Simulation summary

- NaMgNbO4 (space group C2): DFT (r2SCAN) formation energy -2.72 eV/atom
- Y2Co2Ga (space group Immm), spin-unpolarized: DFT (r2SCAN) formation energy -0.26 eV/atom
- LiFe5S8 (space group P-42m): DFT (r2SCAN) formation energy -0.59 eV/atom
- NaTl2BiF6 (space group C2/c): r2SCAN+rVV10 formation energy -2.41 eV/atom